DFT results

| Compound | Symmetry | Case | Method | Remark | Formation energy per atom [eV per atom] | observed |
|---|---|---|---|---|---|---|
| SrCaCu2As2 | P-3m1 | - | SG4 | doubtful: it includes the strain energy of another functional's geometry | -0.78 | - |
| tetragonal U2Ni2Sn | P4/mbm, No. 127 | - | MACE-MPA-0 (machine-learned potential) | - | -0.17 | - |
| Ba2MgAu6Si | R-3m | - | DFT (LDA) | doubtful: it includes the strain energy of another functional's geometry | -0.50 | - |
| monoclinic Ti2ZrMoSe8 | C2/m, No. 12 | isolated sheet, 1 layer thick | DFT-r2SCAN | doubtful: it includes the strain energy of another functional's geometry | -1.12 | - |
| Ta2MoN3 | Pmc21 | - | DFT-PBEsol | - | -0.96 | - |
| CuGaBr4 | I-4 | - | DFT-HSE06 | - | -0.89 | - |
| hexagonal SrPdP | P-6m2, No. 187 | - | DFT-PBEsol | - | -1.04 | - |
| tetragonal Ca2Pd4Ga3Si | P-4m2, No. 115 | - | DFT (LDA) | - | -0.76 | - |
| Sb2SnSe5 | P1 | - | r²SCAN+D3(BJ) | - | -0.24 | - |
| Ag2Zn3Ga2 | C2/m | - | DFT-PBEsol | doubtful: it relaxed to a cell whose proportions differ from the given one's by over 8% | 0.00 | - |
| tetragonal Sc3AuIn2 | P4/mmm, No. 123 | - | PET-MAD-S 1.6 (machine-learned potential) | - | -0.63 | - |
| rhombohedral Ca4NiO6 | R-3c, No. 167 | - | DFT-r2SCAN | - | -2.64 | - |
| cubic LiScPdGe | F-43m, No. 216 | - | TPSS | doubtful: it includes the strain energy of another functional's geometry | -0.75 | - |
| orthorhombic ordered In0.5Ga0.5Sb | Pmn2_1, No. 31 | - | r²SCAN+SOC | doubtful: it includes the strain energy of another functional's geometry | -0.23 | - |
| cubic Zn3PbSe4 | Pm-3m, No. 221 | - | MACE-MPA-0 (machine-learned potential) | - | -0.34 | - |
| tetragonal TiIn3 | I4/mmm, No. 139 | - | DFT-PBEsol | - | -0.11 | - |
| β-RbCO2 | - | - | DFT-r2SCAN | - | -1.69 | - |
| orthorhombic CuBiSe2 | Pnma, No. 62 | - | DFT-r2SCAN | - | -0.31 | CuBiSe2 (phase not stated): formation enthalpy = -105.9 kJ/mol, or -0.2744 eV/atom (298 K, EMF) |
| orthorhombic V3Mo2Ru | Cmmm, No. 65 | - | DFT-PBEsol | - | -0.23 | - |
| orthorhombic ordered Cs0.5Rb0.5S | Imm2, No. 44 | - | DFT-r2SCAN | - | -1.12 | - |
| BaAg2SiS2Te2 | C2 | - | r²SCAN-L | doubtful: it includes the strain energy of another functional's geometry | -0.80 | - |
| Hf4TeSe3 | C2 | - | mBEEF | - | -0.99 | - |
| monoclinic YLu3Zn4P4O4 | Pm, No. 6 | - | vdW-DF2 | doubtful: it includes the strain energy of another functional's geometry | -1.94 | - |
| monoclinic LaBi3In4O12 | Pm, No. 6 | - | DFT-HSE06 | - | -1.69 | - |
| cubic Mg2NH | Fd-3m, No. 227 | - | DFT-PBEsol | - | -0.56 | - |
| orthorhombic Rb2Hg4ScAlTe8 | P222, No. 16 | - | DFT-r2SCAN | - | -0.66 | - |
| rhombohedral Ba2BiSbO6 | - | - | rSCAN | doubtful: it includes the strain energy of another functional's geometry | -2.31 | - |
| monoclinic LuCl2Br | C2/m, No. 12 | - | optB88-vdW | - | -2.60 | - |
| Pt8Cu | I4/mmm | - | SOGGA | doubtful: it includes the strain energy of another functional's geometry | -0.03 | - |
| orthorhombic ZrPdGe | Pnma, No. 62 | - | DFT-HSE06 | doubtful: it includes the strain energy of another functional's geometry | -1.08 | - |
| cubic FeRhCoGa | F-43m, No. 216 | - | SevenNet-0 (machine-learned potential) | - | -0.33 | - |
| trigonal ScPd2AgGa2 | P-3m1, No. 164 | - | DFT (LDA) | doubtful: it includes the strain energy of another functional's geometry | -0.63 | - |